## shorted metal-ferroelectric-metal structure of Pca2_1 Hf₀.₅Zr₀.₅O₂(001) with Mo(110) as top and bottom electrodes, 8 cation planes thick, ordered alloy, bcc Mo strained to fit the film, abrupt single-domain model, polarization counted from cubic fluorite, with 1/6 O added for each outermost cation at its top interface, polarized away from the top interface
TASK on r2SCAN+rVV10 geometries results
remark: the same calculation in HSE06 missed its lab check
Schottky barrier for electrons Φ_Bn (P away from the contact): 1.76 eV
electron Schottky barrier height with polarization pointing toward the interface: 1.85 eV
E_F − E_V at the interface that the polarisation points away from: 3.58 eV
hole barrier height for polarization directed toward the interface: 3.49 eV

## short-circuited metal-insulator-metal stack (metal: Pt(111), insulator: wurtzite Al₀.₆₇Sc₀.₃₃N(0001)), 8 cation planes thick, ordered alloy with zigzag chains of the rarer cation, fcc Pt strained to fit the film, abrupt single-domain model, with Si in place of all the outermost cations at its top interface, polarized away from the top interface
r2SCAN+rVV10 results
remark: the same calculation in HSE06 missed its lab check
Schottky barrier for electrons Φ_Bn (P away from the contact): 1.74 eV
electron Schottky barrier height with polarization pointing toward the interface: 2.12 eV
E_F − E_V at the interface that the polarisation points away from: 1.44 eV
hole barrier height for polarization directed toward the interface: 1.07 eV

## ferroelectric Pca2_1 Hf₀.₅Zr₀.₅O₂(001) film sandwiched between Ti-terminated TiB₂(0001) electrodes under short-circuit conditions, 8 cation planes thick, ordered alloy, AlB2-type TiB2 strained to fit the film, abrupt single-domain model, polarization counted from cubic fluorite
PBEsol with a finer k-mesh on r2SCAN+rVV10 geometries results
remark: the same calculation in HSE06 missed its lab check; a band edge is near the Fermi level in r2SCAN+rVV10, so carriers may spill into the film
Schottky barrier for electrons Φ_Bn (P away from the contact): 0.68 eV
electron Schottky barrier height with polarization pointing toward the interface: 0.21 eV
E_F − E_V at the interface that the polarisation points away from: 3.34 eV
hole barrier height for polarization directed toward the interface: 3.81 eV

## shorted SrRuO₃(001)/PbTiO₃(001)/SrRuO₃(001) MFM stack (tetragonal P4mm ferroelectric, SrO electrode termination), 17 cation planes thick, ending in TiO2, cubic perovskite SrRuO3 strained to fit the film, abrupt single-domain model, with Hf in place of all the outermost cations at its top interface, polarized away from the top interface
PBEsol with a finer k-mesh on r2SCAN+rVV10 geometries results
remark: the same calculation in HSE06 missed its lab check; sensitive to spin; carriers spilled into the film in r2SCAN+rVV10, so barriers and fields reflect a pinned band edge, not the interface
Schottky barrier for electrons Φ_Bn (P away from the contact): 0.78 eV
electron Schottky barrier height with polarization pointing toward the interface: -0.25 eV
E_F − E_V at the interface that the polarisation points away from: 0.84 eV
hole barrier height for polarization directed toward the interface: 1.88 eV

## a shorted capacitor of wurtzite ZnO (0001) between Si-ended NiSi2(111) electrodes, 8 cation planes thick, fluorite-type NiSi2 strained to fit the film, abrupt single-domain model
LDA on r2SCAN+rVV10 geometries results
remark: the same calculation in HSE06 missed its lab check; carriers spilled into the film in r2SCAN+rVV10, so barriers and fields reflect a pinned band edge, not the interface
Schottky barrier for electrons Φ_Bn (P away from the contact): -0.73 eV
electron Schottky barrier height with polarization pointing toward the interface: -0.24 eV
E_F − E_V at the interface that the polarisation points away from: 1.48 eV
hole barrier height for polarization directed toward the interface: 0.99 eV

## tetragonal P4mm PbTiO₃(001) ferroelectric capacitor with Cu(001) electrodes under short-circuit boundary conditions, 17 cation planes thick, ending in PbO, fcc Cu strained to fit the film, abrupt single-domain model
r2SCAN+rVV10 results
remark: the same calculation in HSE06 missed its lab check; the electrode is strained by up to 8.7%; a band edge is near the Fermi level in r2SCAN+rVV10, so carriers may spill into the film
Schottky barrier for electrons Φ_Bn (P away from the contact): 1.33 eV
electron Schottky barrier height with polarization pointing toward the interface: 0.24 eV
E_F − E_V at the interface that the polarisation points away from: 0.68 eV
hole barrier height for polarization directed toward the interface: 1.76 eV

## shorted metal-ferroelectric-metal structure of Pca2_1 Hf₀.₅Zr₀.₅O₂(001) with W(110) as top and bottom electrodes, 8 cation planes thick, ordered alloy, bcc W strained to fit the film, abrupt single-domain model, polarization counted from cubic fluorite, with 1/2 O added and 1/2 H added for each outermost cation at its top interface, polarized away from the top interface
TASK on r2SCAN+rVV10 geometries results
remark: the same calculation in HSE06 missed its lab check
Schottky barrier for electrons Φ_Bn (P away from the contact): 2.05 eV
electron Schottky barrier height with polarization pointing toward the interface: 2.25 eV
E_F − E_V at the interface that the polarisation points away from: 3.29 eV
hole barrier height for polarization directed toward the interface: 3.09 eV

## short-circuited metal-insulator-metal stack (metal: Pt(111), insulator: wurtzite AlN(0001)), 10 cation planes thick, fcc Pt strained to fit the film, abrupt single-domain model
LDA on r2SCAN+rVV10 geometries results
remark: the same calculation in HSE06 missed its lab check; an electrode reconstructed
Schottky barrier for electrons Φ_Bn (P away from the contact): 3.08 eV
electron Schottky barrier height with polarization pointing toward the interface: 3.07 eV
E_F − E_V at the interface that the polarisation points away from: 1.25 eV
hole barrier height for polarization directed toward the interface: 1.25 eV

## a shorted capacitor of polar (Pca21) ZrO2 (001) between Rh(111) electrodes, 8 cation planes thick, fcc Rh strained to fit the film, abrupt single-domain model, polarization counted from cubic fluorite
PBEsol with a finer k-mesh on r2SCAN+rVV10 geometries results
remark: the same calculation in HSE06 missed its lab check
Schottky barrier for electrons Φ_Bn (P away from the contact): 1.76 eV
electron Schottky barrier height with polarization pointing toward the interface: 2.10 eV
E_F − E_V at the interface that the polarisation points away from: 2.09 eV
hole barrier height for polarization directed toward the interface: 1.74 eV

## shorted SrIrO₃(001)/KNbO₃(001)/SrIrO₃(001) MFM stack (tetragonal P4mm ferroelectric, IrO₂ electrode termination), 17 cation planes thick, ending in KO, cubic perovskite SrIrO3 strained to fit the film, abrupt single-domain model
LDA on r2SCAN+rVV10 geometries results
remark: the same calculation in HSE06 missed its lab check; sensitive to spin; a band edge may be pinned at the Fermi level
Schottky barrier for electrons Φ_Bn (P away from the contact): 0.94 eV
electron Schottky barrier height with polarization pointing toward the interface: 0.11 eV
E_F − E_V at the interface that the polarisation points away from: 0.57 eV
hole barrier height for polarization directed toward the interface: 1.40 eV

## shorted LaNiO₃(001)/KNbO₃(001)/LaNiO₃(001) MFM stack (tetragonal P4mm ferroelectric, LaO electrode termination), 17 cation planes thick, ending in NbO2, cubic perovskite LaNiO3 strained to fit the film, abrupt single-domain model
spin-polarized r2SCAN+rVV10 on geometries relaxed without spin results
remark: the same calculation in HSE06 missed its lab check; sensitive to the k-mesh; carriers spilled into the film in r2SCAN+rVV10, so barriers and fields reflect a pinned band edge, not the interface; rough, as the potential in the film isn't linear
Schottky barrier for electrons Φ_Bn (P away from the contact): -0.34 eV
electron Schottky barrier height with polarization pointing toward the interface: -0.36 eV
E_F − E_V at the interface that the polarisation points away from: 2.31 eV
hole barrier height for polarization directed toward the interface: 2.32 eV

## short-circuited metal-insulator-metal stack (metal: Ta(110), insulator: wurtzite AlN(0001)), 8 cation planes thick, bcc Ta strained to fit the film, abrupt single-domain model
LDA on r2SCAN+rVV10 geometries results
remark: the same calculation in HSE06 missed its lab check
Schottky barrier for electrons Φ_Bn (P away from the contact): 1.83 eV
electron Schottky barrier height with polarization pointing toward the interface: 2.34 eV
E_F − E_V at the interface that the polarisation points away from: 2.51 eV
hole barrier height for polarization directed toward the interface: 2.00 eV

## a shorted capacitor of tetragonal (P4mm) BaTiO3 (001) between Rh(001) electrodes, 16 cation planes thick, ending in TiO2 below and BaO above, fcc Rh strained to fit the film, abrupt single-domain model, polarized toward the top interface, reached by spontaneous reversal from the opposite polarity
HSE06 band edges on the r2SCAN+rVV10 line-up results
remark: this method missed its lab check
Schottky barrier for electrons Φ_Bn (P away from the contact): 0.87 eV
electron Schottky barrier height with polarization pointing toward the interface: 1.19 eV
E_F − E_V at the interface that the polarisation points away from: 2.47 eV
hole barrier height for polarization directed toward the interface: 2.15 eV

## t-PbTiO₃(001) (space group P4mm) between VN(001) electrodes in short circuit, 17 cation planes thick, ending in TiO2, rock-salt VN strained to fit the film, abrupt single-domain model
PBEsol on r2SCAN+rVV10 geometries results
remark: the same calculation in HSE06 missed its lab check; the electrode is strained by up to 5.3%; sensitive to the k-mesh; carriers spilled into the film in r2SCAN+rVV10, so barriers and fields reflect a pinned band edge, not the interface
Schottky barrier for electrons Φ_Bn (P away from the contact): 0.16 eV
electron Schottky barrier height with polarization pointing toward the interface: -0.35 eV
E_F − E_V at the interface that the polarisation points away from: 1.48 eV
hole barrier height for polarization directed toward the interface: 1.99 eV

## ferroelectric Pca2_1 Hf₀.₅Zr₀.₅O₂(001) film sandwiched between Ti-terminated TiN(111) electrodes under short-circuit conditions, 8 cation planes thick, ordered alloy, rock-salt TiN strained to fit the film, abrupt single-domain model, polarization counted from cubic fluorite, with 1/2 O added for each outermost cation at its top interface, polarized away from the top interface
r2SCAN+rVV10 results
remark: the same calculation in HSE06 missed its lab check; the film became distorted at an interface
Schottky barrier for electrons Φ_Bn (P away from the contact): 0.66 eV
electron Schottky barrier height with polarization pointing toward the interface: 0.52 eV
E_F − E_V at the interface that the polarisation points away from: 3.92 eV
hole barrier height for polarization directed toward the interface: 4.06 eV

## a shorted capacitor of polar (Pca21) HfO2 (001) between TaN(001) electrodes, 8 cation planes thick, rock-salt TaN strained to fit the film, abrupt single-domain model, polarization counted from cubic fluorite
HSE06 band edges on the r2SCAN+rVV10 line-up results
remark: this method missed its lab check; the electrode is strained by up to 6.4%; an electrode reconstructed
Schottky barrier for electrons Φ_Bn (P away from the contact): 2.22 eV
electron Schottky barrier height with polarization pointing toward the interface: 1.48 eV
E_F − E_V at the interface that the polarisation points away from: 3.88 eV
hole barrier height for polarization directed toward the interface: 4.63 eV

## short-circuited metal-insulator-metal stack (metal: Cu(111), insulator: wurtzite Al₀.₆₇Sc₀.₃₃N(0001)), 8 cation planes thick, ordered alloy with zigzag chains of the rarer cation, fcc Cu strained to fit the film, abrupt single-domain model
PBEsol on r2SCAN+rVV10 geometries results
remark: the same calculation in HSE06 missed its lab check
Schottky barrier for electrons Φ_Bn (P away from the contact): 1.37 eV
electron Schottky barrier height with polarization pointing toward the interface: 1.11 eV
E_F − E_V at the interface that the polarisation points away from: 1.38 eV
hole barrier height for polarization directed toward the interface: 1.64 eV

## a shorted capacitor of tetragonal (P4mm) BaTiO3 (001) between RuO2-ended SrRuO3(001) electrodes, 17 cation planes thick, ending in BaO, at -1% biaxial strain, cubic perovskite SrRuO3 strained to fit the film, abrupt single-domain model
PBEsol with a finer k-mesh on r2SCAN+rVV10 geometries results
remark: the same calculation in HSE06 missed its lab check; sensitive to spin; a band edge is near the Fermi level in r2SCAN+rVV10, so carriers may spill into the film
Schottky barrier for electrons Φ_Bn (P away from the contact): 0.88 eV
electron Schottky barrier height with polarization pointing toward the interface: 0.01 eV
E_F − E_V at the interface that the polarisation points away from: 0.95 eV
hole barrier height for polarization directed toward the interface: 1.82 eV

## shorted metal-ferroelectric-metal structure of Pca2_1 Hf₀.₅Zr₀.₅O₂(111) with Ru(0001) as top and bottom electrodes, 6 cation planes thick, ordered alloy, hcp Ru strained to fit the film, abrupt single-domain model, polarization counted from cubic fluorite, with 1 O removed for each outermost cation at its top interface, polarized away from the top interface
r2SCAN+rVV10 results
remark: the same calculation in HSE06 missed its lab check
Schottky barrier for electrons Φ_Bn (P away from the contact): 1.56 eV
electron Schottky barrier height with polarization pointing toward the interface: 1.98 eV
E_F − E_V at the interface that the polarisation points away from: 3.03 eV
hole barrier height for polarization directed toward the interface: 2.61 eV

## WZ AlN(0001) between (0001)-oriented hafnium plates with no voltage across them, 8 cation planes thick, hcp Hf strained to fit the film, single domain
PBEsol in Quantum ESPRESSO on r2SCAN+rVV10 geometries results
remark: the same calculation in HSE06 missed its lab check; an interface reacted
Schottky barrier for electrons Φ_Bn (P away from the contact): 1.93 eV
electron Schottky barrier height with polarization pointing toward the interface: 2.33 eV
E_F − E_V at the interface that the polarisation points away from: 2.29 eV
hole barrier height for polarization directed toward the interface: 1.89 eV

## shorted SrMoO₃(001)/KNbO₃(001)/SrMoO₃(001) MFM stack (tetragonal P4mm ferroelectric, MoO₂ electrode termination), 17 cation planes thick, ending in KO, cubic perovskite SrMoO3 strained to fit the film, abrupt single-domain model
LDA on r2SCAN+rVV10 geometries results
remark: the same calculation in HSE06 missed its lab check; sensitive to the k-mesh; carriers spilled into the film in r2SCAN+rVV10, so barriers and fields reflect a pinned band edge, not the interface
Schottky barrier for electrons Φ_Bn (P away from the contact): -0.04 eV
electron Schottky barrier height with polarization pointing toward the interface: -0.44 eV
E_F − E_V at the interface that the polarisation points away from: 1.56 eV
hole barrier height for polarization directed toward the interface: 1.96 eV

## (001)-oriented o-Hf₀.₅Zr₀.₅O₂ (Pca2_1) between two shorted LaNiO₃(001) electrodes terminated by NiO₂ planes, 8 cation planes thick, ordered alloy, cubic perovskite LaNiO3 strained to fit the film, abrupt single-domain model, polarization counted from cubic fluorite
PBEsol on r2SCAN+rVV10 geometries results
remark: the same calculation in HSE06 missed its lab check; the electrode is strained by up to 6.2%; an electrode reconstructed; a band edge is near the Fermi level in r2SCAN+rVV10, so carriers may spill into the film
Schottky barrier for electrons Φ_Bn (P away from the contact): 3.98 eV
electron Schottky barrier height with polarization pointing toward the interface: 3.74 eV
E_F − E_V at the interface that the polarisation points away from: 0.06 eV
hole barrier height for polarization directed toward the interface: 0.30 eV

## short-circuited TiN(111)/wz-Al₀.₆₇Sc₀.₃₃N(0001)/TiN(111) heterostructure with each electrode terminated by its Ti plane, 8 cation planes thick, ordered alloy with zigzag chains of the rarer cation, rock-salt TiN strained to fit the film, abrupt single-domain model, with 1/3 N removed for each outermost cation at its top interface, polarized away from the top interface
LDA on r2SCAN+rVV10 geometries results
remark: the same calculation in HSE06 missed its lab check; the electrode is strained by up to 5.6%; a band edge may be pinned at the Fermi level
Schottky barrier for electrons Φ_Bn (P away from the contact): 0.23 eV
electron Schottky barrier height with polarization pointing toward the interface: 1.48 eV
E_F − E_V at the interface that the polarisation points away from: 2.62 eV
hole barrier height for polarization directed toward the interface: 1.37 eV

## tetragonal P4mm KNbO₃(001) ferroelectric capacitor with Al(001) electrodes under short-circuit boundary conditions, 16 cation planes thick, ending in NbO2 below and KO above, fcc Al strained to fit the film, abrupt single-domain model, polarized toward the top interface
LDA on r2SCAN+rVV10 geometries results
remark: the same calculation in HSE06 missed its lab check; an electrode reconstructed; sensitive to the k-mesh; carriers spilled into the film in r2SCAN+rVV10, so barriers and fields reflect a pinned band edge, not the interface
Schottky barrier for electrons Φ_Bn (P away from the contact): -0.46 eV
electron Schottky barrier height with polarization pointing toward the interface: -0.36 eV
E_F − E_V at the interface that the polarisation points away from: 1.97 eV
hole barrier height for polarization directed toward the interface: 1.88 eV

## short-circuited MoSi₂(110)/wurtzite AlN(0001)/MoSi₂(110) capacitor, 8 cation planes thick, tetragonal MoSi2 strained to fit the film, abrupt single-domain model
PBEsol on r2SCAN+rVV10 geometries results
remark: the same calculation in HSE06 missed its lab check; an electrode reconstructed
Schottky barrier for electrons Φ_Bn (P away from the contact): 2.31 eV
electron Schottky barrier height with polarization pointing toward the interface: 2.26 eV
E_F − E_V at the interface that the polarisation points away from: 1.91 eV
hole barrier height for polarization directed toward the interface: 1.96 eV

## shorted capacitor of wurtzite Al0.67Sc0.33N (0001) on Pt(111) and under Ti-ended TiN(111), 8 cation planes thick, ordered alloy with zigzag chains of the rarer cation, fcc Pt and rock-salt TiN strained to fit the film, abrupt single-domain model, polarized toward the top interface
HSE06 band edges on the r2SCAN+rVV10 line-up results
remark: this method missed its lab check; the top electrode is strained by up to 5.6%
Schottky barrier for electrons Φ_Bn (P away from the contact): 2.22 eV
electron Schottky barrier height with polarization pointing toward the interface: 2.08 eV
E_F − E_V at the interface that the polarisation points away from: 1.99 eV
hole barrier height for polarization directed toward the interface: 2.13 eV

## shorted capacitor of (0001)-oriented wurtzite-type AlN with (001)-oriented, SrO-terminated SrVO₃ electrodes, 8 cation planes thick, cubic perovskite SrVO3 strained to fit the film, single domain
PBEsol on r2SCAN+rVV10 geometries results
remark: the same calculation in HSE06 missed its lab check; an electrode reconstructed; an interface reacted; sensitive to spin; a band edge is near the Fermi level in r2SCAN+rVV10, so carriers may spill into the film
Schottky barrier for electrons Φ_Bn (P away from the contact): 3.96 eV
electron Schottky barrier height with polarization pointing toward the interface: -0.02 eV
E_F − E_V at the interface that the polarisation points away from: 0.09 eV
hole barrier height for polarization directed toward the interface: 4.08 eV

## ferroelectric Pca2_1 Hf₀.₅Zr₀.₅O₂(111) film sandwiched between W-terminated WN(0001) electrodes under short-circuit conditions, 6 cation planes thick, ordered alloy, NiAs-type WN strained to fit the film, abrupt single-domain model, polarization counted from cubic fluorite
r2SCAN+rVV10 results
remark: the same calculation in HSE06 missed its lab check
Schottky barrier for electrons Φ_Bn (P away from the contact): 1.36 eV
electron Schottky barrier height with polarization pointing toward the interface: 1.99 eV
E_F − E_V at the interface that the polarisation points away from: 3.21 eV
hole barrier height for polarization directed toward the interface: 2.58 eV

## FE PbTiO₃ (tetragonal, P4mm, (001) orientation) between the Ru-terminated faces of two RuAl(001) electrodes shorted together, 17 cation planes thick, ending in PbO, CsCl-type RuAl strained to fit the film, abrupt single-domain model
r2SCAN+rVV10 results
remark: the same calculation in HSE06 missed its lab check; the electrode is strained by up to 8.0%
Schottky barrier for electrons Φ_Bn (P away from the contact): 0.40 eV
electron Schottky barrier height with polarization pointing toward the interface: 0.59 eV
E_F − E_V at the interface that the polarisation points away from: 1.66 eV
hole barrier height for polarization directed toward the interface: 1.47 eV

## ferroelectric Pca2_1 HfO₂(111) film sandwiched between W-terminated WN(0001) electrodes under short-circuit conditions, 6 cation planes thick, NiAs-type WN strained to fit the film, abrupt single-domain model, polarization counted from cubic fluorite
spin-polarized r2SCAN+rVV10 on geometries relaxed without spin results
remark: the same calculation in HSE06 missed its lab check; the electrode is strained by up to 5.0%
Schottky barrier for electrons Φ_Bn (P away from the contact): 1.61 eV
electron Schottky barrier height with polarization pointing toward the interface: 2.33 eV
E_F − E_V at the interface that the polarisation points away from: 3.34 eV
hole barrier height for polarization directed toward the interface: 2.61 eV

## a shorted capacitor of wurtzite GaN (0001) between N-ended TaN(111) electrodes, 8 cation planes thick, rock-salt TaN strained to fit the film, abrupt single-domain model
LDA on r2SCAN+rVV10 geometries results
remark: the same calculation in HSE06 missed its lab check; an electrode reconstructed; in GaN, electron barriers came out too high and hole barriers too low
Schottky barrier for electrons Φ_Bn (P away from the contact): 1.01 eV
electron Schottky barrier height with polarization pointing toward the interface: 0.72 eV
E_F − E_V at the interface that the polarisation points away from: 0.97 eV
hole barrier height for polarization directed toward the interface: 1.26 eV

## short-circuited ZrN(111)/wz-GaN(0001)/ZrN(111) heterostructure with each electrode terminated by its N plane, 8 cation planes thick, rock-salt ZrN strained to fit the film, abrupt single-domain model
HSE06 band edges on the r2SCAN+rVV10 line-up results
remark: this method missed its lab check; carriers spilled into the film in r2SCAN+rVV10, so barriers and fields reflect a pinned band edge, not the interface; in GaN, electron barriers came out too high and hole barriers too low
Schottky barrier for electrons Φ_Bn (P away from the contact): -0.15 eV
electron Schottky barrier height with polarization pointing toward the interface: 1.02 eV
E_F − E_V at the interface that the polarisation points away from: 3.39 eV
hole barrier height for polarization directed toward the interface: 2.23 eV